Computed values

Within r2SCAN meta-GGA, a neutral N interstitial in ScHf3N2 (P-3m1) (36-atom cell, from the pure elements) is found to have a formation energy E_f of -3.95 eV.

Within OFR2, Mo_W⁰ in tetragonal ordered W0.5Mo0.5Si (P4mm, no. 99) (32-atom supercell, referenced to the pure elements) (remark: doubtful: it includes the strain energy of another functional's geometry) is found to have a formation energy E_f of -0.28 eV.

Within HSE06 hybrid DFT, Ga_As⁰ (site 2 of 6) in triclinic In3Ga4PAs6 (P1, no. 1) (28-atom supercell, referenced to the pure elements) (remark: doubtful: it includes the strain energy of another functional's geometry) is found to have a formation energy E_f of 2.53 eV.

V_Ag⁰ (9-fold site) in trigonal Sc3Ag4Ge2 (scandium silver germanide) (P31m, no. 157) (27-atom supercell, referenced to the pure elements) was studied in HSE06 hybrid DFT (remark: doubtful: it includes the strain energy of another functional's geometry), where its formation energy E_f equals 0.25 eV.